Simulation summary

Crystal  Case  Functional  Remark  Result
Pca2_1 Hf0.5Zr0.5O2 (110) slab in vacuum (8 cation layers)  polar axis c, Hf and Zr in alternate planes, with 1 H2O taken up on each face per 37 Å² cell  r2SCAN+rVV10  not checked against measurements  average Bader charge on the cations of cation plane 1, counting inwards from the surface (mean of the two sides) 2.65 e; average Bader charge on the cations of cation plane 2, counting inwards from the surface (mean of the two sides) 2.67 e; average Bader charge on the cations of cation plane 3, counting inwards from the surface (mean of the two sides) 2.67 e; average Bader charge on the cations of cation plane 4, counting inwards from the surface (mean of the two sides) 2.67 e
isolated slab with 12 metal-atom layers built from bulk non-polar Pbcn ZrO2 in the (011) orientation  indexed on a 5.0 × 5.6 × 5.2 Å cell, bare  r2SCAN+rVV10  not checked against measurements; the Pbcn crystal isn't quite a minimum; the film left that phase as it relaxed, and what it became depends on the search  average Bader charge on the cations of cation plane 1, counting inwards from the surface (mean of the two sides) 2.57 e; average Bader charge on the cations of cation plane 2, counting inwards from the surface (mean of the two sides) 2.66 e; average Bader charge on the cations of cation plane 3, counting inwards from the surface (mean of the two sides) 2.67 e; average Bader charge on the cations of cation plane 4, counting inwards from the surface (mean of the two sides) 2.68 e; average Bader charge on the cations of cation plane 5, counting inwards from the surface (mean of the two sides) 2.68 e; average Bader charge on the cations of cation plane 6, counting inwards from the surface (mean of the two sides) 2.68 e
Pca2_1 HfO2 (100) slab in vacuum (6 cation layers)  polar axis c, at -3% biaxial strain, bare  r2SCAN+rVV10  not checked against measurements  average Bader charge on the cations of cation plane 1, counting inwards from the surface (mean of the two sides) 2.57 e; average Bader charge on the cations of cation plane 2, counting inwards from the surface (mean of the two sides) 2.64 e; average Bader charge on the cations of cation plane 3, counting inwards from the surface (mean of the two sides) 2.64 e